DFT results

transition-state theory on rev-vdW-DF2//r²SCAN+rVV10 run on β-Si3N4(0001) with 6.0 OH and 6.0 NH per nm², carrying the product of O-H* + Ru(acac)2(CO)2 → O-Ru(acac)(CO)2* + Hacac, H2 adsorbed, 1.50 nm² cell, gas at 10 Pa (remark: not checked against measurements; the precursor's own reaction is doubtful; the slab has a lower form) finished: log10 of the equilibrium fractional coverage by the intact molecule, ignoring reactions (250 °C) = -8.2
transition-state theory on HSE06-D3(BJ)//r²SCAN+rVV10 run on methylated amorphous SiO2 (a model of SiOCH), with 2.8 Si-CH3 and 1.4 OH per nm², carrying the product of O-H* + Ru(acac)2(CO)2 → O-Ru(acac)(CO)2* + Hacac, H2 adsorbed, 1.45 nm² cell, gas at 10 Pa (remark: not checked against measurements; one patch of a glass that a learned potential made; the slab may have a lower form) finished: log10 of the equilibrium fractional coverage by the intact molecule, ignoring reactions (250 °C) = -7.7
transition-state theory on r²SCAN+rVV10 run on amorphous HfO2 with 6.7 OH per 100 Å² of surface, tetraisopropoxohafnium adsorbed on a full inhibitor layer of aniline (bound by aniline + OH* → C6H6N* + H2O; 4.2 per nm²), less one molecule per cell,, 1.19 nm² cell, gas at 10 Pa (remark: not checked against measurements; crowded by its periodic images; one patch of a glass that a learned potential made; with estimated vibrations) finished: log10 of the equilibrium fractional coverage by the intact molecule, ignoring reactions (250 °C) = -6.4
transition-state theory on rev-vdW-DF2//r²SCAN+rVV10 run on OH-covered wurtzite CoO(0001) (5.7 bridging OH/nm²) as a model for the native oxide on Co, MoO2Cl2 adsorbed on a full inhibitor layer of 3-hexyne (bound by hexyne + H* → C6H11*; 2.8 per nm²), less one molecule per cell,, 1.40 nm² cell, gas at 10 Pa (remark: not checked against measurements; this method nearly closes the oxide's gap; with estimated vibrations) finished: log10 of the equilibrium fractional coverage by the intact molecule, ignoring reactions (400 °C) = -0.1
transition-state theory on optB88-vdW//r²SCAN+rVV10 run on Ru(0001)-(2×2)-O (0.25 ML, hcp sites), tetrakis(dimethylamido)hafnium adsorbed on a full inhibitor layer of (dimethylamino)trimethylsilane (bound by SiMe3(NMe2) → SiC3H9* + C2H6N*; 1.1 per nm²), 1.76 nm² cell, gas at 10 Pa (remark: not checked against measurements; with estimated vibrations) finished: log10 of the equilibrium fractional coverage by the intact molecule, ignoring reactions (250 °C) = -4.8
transition-state theory on r²SCAN+rVV10 run on bare TiN(100), Mo(CO)6 adsorbed on a full inhibitor layer of N,N-dimethylaniline (bound by PhNMe2 → C8H10N* + ½ H2; 2.2 per nm²), less one molecule per cell,, 1.78 nm² cell, gas at 10 Pa (remark: not checked against measurements; its electronic state is in doubt; with estimated vibrations) finished: log10 of the equilibrium fractional coverage by the intact molecule, ignoring reactions (250 °C) = 0.0
transition-state theory on rev-vdW-DF2//r²SCAN+rVV10 run on bare NiAl(110), tetrakis(dimethylamido)hafnium adsorbed on a full inhibitor layer of butanethiol (bound by BuSH → C4H9S* + ½ H2; 6.5 per nm²), less one molecule per cell,, 0.92 nm² cell, gas at 10 Pa (remark: not checked against measurements; the reference layer relaxed to a lower form; with estimated vibrations) finished: log10 of the equilibrium fractional coverage by the intact molecule, ignoring reactions (250 °C) = -9.0
transition-state theory on r²SCAN+rVV10 run on rutile SnO2(110) with 4.7 nm⁻² terminal OH and 4.7 nm⁻² bridging OH, MoF6 adsorbed, 1.29 nm² cell, gas at 10 Pa (remark: not checked against measurements; includes a surface proton's move; sensitive to the slab's thickness) finished: log10 of the equilibrium fractional coverage by the intact molecule, ignoring reactions (250 °C) = -1.5
transition-state theory on ωB97M-V//r²SCAN+rVV10 run on amorphous Al2O3 with 7.2 OH per nm², MoO2Cl2 adsorbed on a full inhibitor layer of (dimethylamino)dimethyl(octyl)silane (bound by SiMe2(nOct)(NMe2) + H* → SiC10H23* + C2H7N; 2.7 per nm²), less one molecule per cell,, 1.11 nm² cell, gas at 10 Pa (remark: not checked against measurements; it binds more strongly between the inhibitors; one patch of a glass that a learned potential made; rates may be too high at low temperature; the slab has a lower form; with estimated vibrations) finished: log10 of the equilibrium fractional coverage by the intact molecule, ignoring reactions (400 °C) = -9.3
transition-state theory on r²SCAN+rVV10 run on Cu(111) (clean surface), HfCl4 adsorbed on a full inhibitor layer of pyridine (bound by pyridine → C5H4N* + ½ H2; 4.7 per nm²), less one molecule per cell,, 1.48 nm² cell, gas at 10 Pa (remark: not checked against measurements; it binds more strongly between the inhibitors; rates may be too high at low temperature; with estimated vibrations) finished: log10 of the equilibrium fractional coverage by the intact molecule, ignoring reactions (250 °C) = -6.3
transition-state theory on optB88-vdW//r²SCAN+rVV10 run on AlN(0001), with NH2 on three in four of the top Al atoms and NH3 on the rest, carrying the product of Mo(PhEt)2 → Mo(PhEt)* + PhEt, H2 adsorbed, 1.00 nm² cell, gas at 10 Pa (remark: not checked against measurements; its electronic state is in doubt; the polar slab has an unscreened field; the precursor's own reaction is doubtful) finished: log10 of the equilibrium fractional coverage by the intact molecule, ignoring reactions (250 °C) = -6.6
transition-state theory on optB88-vdW//r²SCAN+rVV10 run on bare Pt(111), MoCl5 adsorbed on a full inhibitor layer of butanal (bound by butanal → C4H7O* + ½ H2; 5.4 per nm²), less one molecule per cell,, 1.67 nm² cell, gas at 10 Pa (remark: not checked against measurements; it binds more strongly between the inhibitors; rates may be too high at low temperature; the adsorbed precursor is ionized, so this holds only at about one per cell; the reference layer relaxed to a lower form; with estimated vibrations) finished: log10 of the equilibrium fractional coverage by the intact molecule, ignoring reactions (400 °C) = -6.6
transition-state theory on optB88-vdW//r²SCAN+rVV10 run on Si(110) surface with each topmost Si atom capped by one hydrogen atom, bis(cyclopentadienyl)ruthenium adsorbed, 1.25 nm² cell, gas at 10 Pa (remark: not checked against measurements) finished: log10 of the equilibrium fractional coverage by the intact molecule, ignoring reactions (250 °C) = -7.6
transition-state theory on r²SCAN+rVV10 run on W(110) (clean surface), tris(cyclopentadienyl)lanthanum adsorbed on a full inhibitor layer of (dimethylamino)trimethylsilane (bound by SiMe3(NMe2) → SiC5H14N* + ½ H2; 2.0 per nm²), less one molecule per cell,, 1.48 nm² cell, gas at 10 Pa (remark: not checked against measurements; with estimated vibrations) finished: log10 of the equilibrium fractional coverage by the intact molecule, ignoring reactions (250 °C) = 0.0
transition-state theory on r²SCAN+rVV10 run on Mo(110) + (2×1)-O(3-fold hollow) at θ = 1/2, MoO2Cl2 adsorbed on a full inhibitor layer of aniline (bound by aniline → C6H6N* + ½ H2; 3.9 per nm²), 1.82 nm² cell, gas at 10 Pa (remark: not checked against measurements; with estimated vibrations) finished: log10 of the equilibrium fractional coverage by the intact molecule, ignoring reactions (400 °C) = -9.1
transition-state theory on HSE06-D3(BJ)//r²SCAN+rVV10 run on a-MoO3 with 4.1 OH/nm² (Mo native oxide model), bis(ethylcyclopentadienyl)ruthenium adsorbed on a full inhibitor layer of bis(dimethylamino)dimethylsilane (bound by SiMe2(NMe2)2 + H* → SiC4H12N* + C2H7N; 2.0 per nm²), 1.46 nm² cell, gas at 10 Pa (remark: not checked against measurements; one patch of a glass that a learned potential made; with estimated vibrations) finished: log10 of the equilibrium fractional coverage by the intact molecule, ignoring reactions (250 °C) = -7.4
transition-state theory on ωB97M-V//r²SCAN+rVV10 run on (0001) facet of hexagonal La2O3 bearing 10.0 hydroxyl (OH) groups per square nanometer, tricarbonyl(trimethylenemethane)ruthenium adsorbed on a full inhibitor layer of aniline (bound by aniline + OH* → C6H6N* + H2O; 3.3 per nm²), 1.20 nm² cell, gas at 10 Pa (remark: not checked against measurements; the slab has a lower form; the surface has many forms, and lower ones may exist; with estimated vibrations) finished: log10 of the equilibrium fractional coverage by the intact molecule, ignoring reactions (250 °C) = -7.0
transition-state theory on rev-vdW-DF2//r²SCAN+rVV10 run on non-crystalline RuO2 skin on Ru(0001) carrying 3.8 OH groups per nm² (native oxide of ruthenium, modelled), HfCl4 adsorbed on a full inhibitor layer of butanethiol (bound by BuSH + OH* → C4H9S* + H2O; 3.8 per nm²), less one molecule per cell,, 1.57 nm² cell, gas at 10 Pa (remark: not checked against measurements; its electronic state is in doubt; one patch of a glass that a learned potential made; the reference layer relaxed to a lower form; with estimated vibrations) finished: log10 of the equilibrium fractional coverage by the intact molecule, ignoring reactions (250 °C) = -1.9
transition-state theory on ωB97M-V//r²SCAN+rVV10 run on hydroxylated m-ZrO2(-111) surface (4.5 bridging OH/nm²), tricarbonyl(trimethylenemethane)ruthenium adsorbed on a full inhibitor layer of ethanol (bound by EtOH + OH* → C2H5O* + H2O; 4.5 per nm²), 1.33 nm² cell, gas at 10 Pa (remark: not checked against measurements; with estimated vibrations) finished: log10 of the equilibrium fractional coverage by the intact molecule, ignoring reactions (250 °C) = -8.2
transition-state theory on rev-vdW-DF2//r²SCAN+rVV10 run on amorphous WO3 with 4.1 OH/nm² (model of the native oxide on W), HfCl4 adsorbed on a full inhibitor layer of 3-hexyne (bound by hexyne + H* → C6H11*; 2.7 per nm²), 1.46 nm² cell, gas at 10 Pa (remark: not checked against measurements; one patch of a glass that a learned potential made; with estimated vibrations) finished: log10 of the equilibrium fractional coverage by the intact molecule, ignoring reactions (250 °C) = -10.4
transition-state theory on r²SCAN+rVV10 run on bare CoSi2(111) with the surface stacking sequence Si/Co/Si, HfCl4 adsorbed on a full inhibitor layer of butanethiol (bound by BuSH → C4H9S* + H*; 3.6 per nm²), 1.10 nm² cell, gas at 10 Pa (remark: not checked against measurements; with estimated vibrations) finished: log10 of the equilibrium fractional coverage by the intact molecule, ignoring reactions (250 °C) = -9.1
transition-state theory on ωB97M-V//r²SCAN+rVV10 run on amorphous InGaZnO4 with 6.9 OH per 100 Å² of surface, MoOCl4 adsorbed, 1.16 nm² cell, gas at 10 Pa (remark: not checked against measurements; includes a rearrangement of the surface; one patch of a glass that a learned potential made; the adsorbed molecule has a nearly broken bond; the slab has a lower form) finished: log10 of the equilibrium fractional coverage by the intact molecule, ignoring reactions (250 °C) = 0.0